Calculated properties

* amorphous InGaZnO$_{4}$ quenched at 3 K/ps, O atom (bonded to 1 In and 2 Ga; 1.77 Å from the defect) at interstitial H (charge +1; as a hydroxyl; nearest metals Zn at 2.3 Å, Ga at 2.4 Å, In at 2.5 Å, In at 2.8 Å and Zn at 3.0 Å): HSE06 on r2SCAN geometries (remark: such values missed their lab check; a learned potential made the glass; includes a lasting rearrangement of the glass) C_Q(¹⁷O) 5.01 MHz